Simulation summary

Q: What does DFT-PBEsol give for SmYCo (space group Immm) (-1% biaxial strain in the (100) plane) (remark: doubtful)?
A: The density of states within about 0.2 eV of the Fermi level is 3.623 states/eV per atom, the spin polarisation near the Fermi level is 78.08 %, the largest spin moment on one atom is 5.536 μB, the energy relative to the unstrained cell is 1.026 meV/atom and the mean in-plane stress, positive in tension is -0.631 GPa.

Q: What does hybrid DFT (HSE06) give for trigonal Al3 B1 N2 P2 (space group P3m1)?
A: The density of states within about 0.2 eV of the Fermi level is 0.017 states/eV per atom.

Q: What does DFT (r2SCAN) give for monoclinic Fe2 Ni5 Pd2 (space group C2/m) (+3% biaxial strain in the (010) plane)?
A: The density of states within about 0.2 eV of the Fermi level is 0.700 states/eV per atom, the spin polarisation near the Fermi level is -61.40 %, the largest spin moment on one atom is 3.257 μB, the energy relative to the unstrained cell is 11.16 meV/atom and the mean in-plane stress, positive in tension is 4.590 GPa.

Q: What does DFT (r2SCAN) give for hexagonal As2 Ba1 Zr1 (space group P6₃/mmc) (+1% biaxial strain in the (10-10) plane, other dimensions held)?
A: The density of states within about 0.2 eV of the Fermi level is 0.153 states/eV per atom, the energy relative to the unstrained cell is 2.582 meV/atom and the mean in-plane stress, positive in tension is 1.593 GPa.

Q: What does DFT (r2SCAN) give for monoclinic Cr1 Te4 V2 (space group C2/m)?
A: The density of states within about 0.2 eV of the Fermi level is 0.447 states/eV per atom, the spin polarisation near the Fermi level is 23.13 % and the largest spin moment on one atom is 3.141 μB.

Task: estimate the DFT (r2SCAN) result for monoclinic Ga5 In1 Pd4 (space group Cm) (+6.75% shear strain between [010] and [100]).
Answer: density of states within about 0.2 eV of the Fermi level 0.263 states/eV per atom, energy relative to the unstrained cell 10.35 meV/atom and shear stress 2.885 GPa

Q: What does LAK give for cubic perovskite SrNbO₃ (space group Pm3̄m) (-0.8% biaxial strain in the (111) plane)?
A: The density of states within about 0.2 eV of the Fermi level is 0.243 states/eV per atom.

Task: estimate the AM05 result for TaNbN2 (space group P3m1).
Answer: density of states within about 0.2 eV of the Fermi level 0.245 states/eV per atom